Calculated properties

1. KSc(C2O4)2·2H2O (space group P6_222): DD-r²SCANH difference between the lowest direct and fundamental band gaps (E_dir − Eg) in DD-r2SCANH 0.02 eV
2. CdRh2Se4 (space group Fd-3m): DD-r²SCANH with spin-orbit coupling difference between the lowest direct and fundamental band gaps (E_dir − Eg) in DD-r2SCANH 0.13 eV
3. NaSn4(PO4)3 (space group R3c): DD-r²SCANH with spin-orbit coupling difference between the lowest direct and fundamental band gaps (E_dir − Eg) in DD-r2SCANH 0.01 eV
4. BaMgF4 (space group Cmc2_1): DD-r²SCANH with spin-orbit coupling difference between the lowest direct and fundamental band gaps (E_dir − Eg) in DD-r2SCANH 0.00 eV
5. Rb2PbO3 (space group Pnma): DD-r²SCANH with spin-orbit coupling difference between the lowest direct and fundamental band gaps (E_dir − Eg) in DD-r2SCANH 0.00 eV
6. CsAgO (space group Cmcm): DD-r²SCANH with spin-orbit coupling difference between the lowest direct and fundamental band gaps (E_dir − Eg) in DD-r2SCANH 0.19 eV
7. ZnSeO3 (space group R-3): DD-r²SCANH with spin-orbit coupling difference between the lowest direct and fundamental band gaps (E_dir − Eg) in DD-r2SCANH 0.25 eV
8. TlY2F7 (space group Cmmm): DD-r²SCANH with spin-orbit coupling difference between the lowest direct and fundamental band gaps (E_dir − Eg) in DD-r2SCANH 0.38 eV